First-principles data

amorphous In2O3, reaction In-O + HF → In-F + H-O of one molecule with one In-O bond, at one 2.18 Å bond picked as typical, with the attacked In bonded to 6 O, and the leaving O to 4 In at angles of 102°, 104° and 128° to the bond, in the product
functional: r²SCAN+rVV10
remark: a learned potential made the glass; other bonds change too; the molecule falls apart with no barrier
distance between the attacked In and the leaving O: 3.27 angstrom
separation between the In under attack and the incoming molecule's F: 2.30 angstrom
interatomic distance between the reacting molecule's F and the migrating H: 2.28 angstrom
O(leaving)–H(transferred) distance: 1.00 angstrom

amorphous InGaZnO4, reaction In-O + H2O → In-OH + H-O of one molecule with one In-O bond, at one 2.09 Å bond picked as typical, with the attacked In bonded to 5 O, and the leaving O to 1 Ga, 1 Zn and 1 In at angles of 102° and 137° to the bond, in the product
functional: r²SCAN+rVV10
remark: a learned potential made the glass; other bonds change too; the attacked bond doesn't fully break; the search may have missed a lower form
distance between the attacked In and the leaving O: 2.54 angstrom
separation between the In under attack and the incoming molecule's O: 2.25 angstrom
interatomic distance between the reacting molecule's O and the migrating H: 1.53 angstrom
O(leaving)–H(transferred) distance: 0.99 angstrom